Calculated properties

crystal & system & method & remark & ¹⁷O QCC (C_Q) [MHz] \\
\hline
amorphous indium gallium zinc oxide with an atomic ratio of In:Ga:Zn = 4:2:3 & O atom (bonded to 2 In and 2 Zn; 3.18 Å from the defect) at an O vacancy with one H 2.2 Å away (charge -1; as H on metal; the missing O was bonded to 2 In and 2 Ga; the metals nearest to the vacant site are In at 1.5 Å, Zn at 1.7 Å, In at 2.3 Å, Ga at 2.8 Å and Ga at 3.7 Å) & HSE06 on r2SCAN geometries & such values missed their lab check; a learned potential made the glass; metals trap two of the electrons, and in HSE06 such forms are almost never as stable as charge +1 & 1.24 \\